{"compound": "Ni15InAlSi7O32", "space_group": "Cm, No. 8", "method": "r2SCAN+U", "largest atom-resolved magnetic moment [Bohr magnetons]": 1.71, "magnetisation μ0M [T]": 0.00, "energy gain of the FM state over the most stable alternative spin configuration [meV per magnetic atom]": -3}